Simulation summary

crystal	system	theory	remark	result
pristine α-Al2O3(0001)	band of the antisymmetric N-C stretch of CH3 bonded to N (the lower in wavenumber of 2 such; one mode per cell) at the reacting site after the step SiMe2(NMe2)2 → SiMe2(NMe2)* + NMe2*, 1.4 nm² cell	DFT-PBEsol	not checked against measurements; other bonds also changed, which the equation doesn't show; the product may have lower forms; rough, from few k-points	integrated IR absorption intensity per cell, summed over both in-plane polarisations 21 km/mol
amorphous oxide of Ga and Zn in the atomic ratio 5:1	Ga atom (bonded to 4 O; 2.79 Å from the defect) at an O vacancy (charge +2; the missing O was bonded to 3 Ga; nearest metals Ga at 1.9 Å, Ga at 2.6 Å, Ga at 2.8 Å, Ga at 3.0 Å and Ga at 3.0 Å)	LAK on r2SCAN geometries	such values missed their lab check; a learned potential made the glass; includes a lasting rearrangement of the glass	NQCC C_Q for Ga-71 17.9 MHz
monoclinic ZrO2	C_O–Ge_Zr, charge +1, spin 1/2, on the O site with 4 Zr at a mean 2.21 Å, about C1 symmetry	DFT-HSE06	this charge is never the stable one	net spin magnetization summed over all C sites 0.72 electrons; net spin magnetization summed over all Ge sites 0.01 electrons; net spin magnetization summed over all O sites 0.22 electrons; net spin magnetization summed over all Zr sites 0.04 electrons
β-Si3N4(0001) with NH2 and NH coverages of 6.0 and 6.0 nm⁻²	band of the symmetric N-C stretch of CH3 bonded to N (2 modes per cell) at the reacting site after the step N-H* + HfCp(NMe2)3 → N-Hf(C5H5)(NMe2)2* + HNMe2, 1.5 nm² cell	r2SCAN+rVV10	the product may have lower forms	mean bond distance of the stretching bonds 1.452 Å; interatomic force constant along the bond axis, from the Cartesian Hessian 19.8 eV/Å²; assigned motion's contribution to the vibrational band 76 %